At the G0W0 from r²SCAN (with r²SCAN's spin-orbit coupling added) level, sodium lanthanum titanate [R3, rhombohedral] shows a calculated least direct gap by G0W0 with spin-orbit coupling of 4.17 eV and a calculated excess of the least direct gap over the band gap by G0W0 with spin-orbit coupling of 0.10 eV. At the r²SCAN level, La3BiCu2O8 [P4mm, tetragonal] shows a bulk modulus of 136 GPa. According to HSE06, K2Zn2O3 [P21/c] has a net magnetic moment of 0.00 μB per atom. According to r²SCAN+rVV10, the (100) surface of BaSrZnWO6 [F-43m] (against: InP) (remark: about 1.1 eV more on a face of like energy; the crystal distorts in a learned potential) has a semilocal ionisation energy of 4.44 eV and a semilocal electron affinity of 1.10 eV. At the PBEsol level, Ir2Sn3 [P6_3/mmc, hexagonal] shows a formation energy of -0.24 eV per atom. According to r²SCAN+rVV10, Bi4InTe7 [P-3m1, trigonal] has a formation energy of -0.28 eV per atom. At the the study of a defect (r²SCAN, against HSE06's band edges) level, a silver interstitial in Cu6Zn3Sn3Se4S8 [Cm, monoclinic] shows a defect's formation energy in mid-gap, under the growth that favours it of 1.49 eV and an interstitial's formation energy in mid-gap, from its element of 1.49 eV. According to r²SCAN, MgTi3 [Pm-3m, cubic] has a shear modulus of 49 GPa and a Young's modulus of 123 GPa. According to r²SCAN, a neutral zinc vacancy defect in Mg2ZnSe2S [Cmc2_1, orthorhombic] has a change of the net moment by a vacancy of 0.00 μB. According to r²SCAN, a selenium interstitial in Co3Pt5 [Cmmm, orthorhombic] (remark: with the framework broken) has a binding energy of one added Se atom of -3.30 eV. At the LDA level, a hydrogen interstitial in Pt9Zn2Sb [P4/mmm, tetragonal] shows a binding energy of one added H atom of -0.03 eV, a volume that one added H atom takes up of 3.4 Å³ and a change of the cell's net moment with one H atom added of 0.00 μB. According to r²SCAN, Ti2NbGe2 [P4/mbm] has a density of 6.86 g/cm³, an energy above competing phases of 19 meV/atom, a cohesive energy of 5.38 eV/atom and a states at Fermi level of 0.47 per eV per atom.